First-principles data

Calculations on substitutionally Ti-doped Zn2SnO4 (P4122) (12.5% of Zn sites, 3.1×10²¹ cm⁻³) (periodically repeated neutral dopants, site with 6 O neighbors, r2SCAN lattice constants of the pristine host, no SOC) with LAK on r²SCAN geometries (remark: not checked against measurements; dopant states pin the Fermi level, so the carrier count is an estimate; the valence band edge is ill-defined) yield an average energy of the next-to-lowest majority-spin Ti d band within the conduction band, from the valence band edge of 4.06 eV, a bottom of the second-lowest majority-spin titanium d level in the conduction band above the valence band edge of 3.93 eV, a top of the next-to-lowest majority-spin-channel Ti d band inside the conduction band, referenced to the VBM of 4.13 eV, an occupation of the second-lowest Ti-d state within the conduction band (majority-spin channel) of 15 % and a Ti character of the second-lowest majority-spin Ti d resonance in the conduction band of 81 %.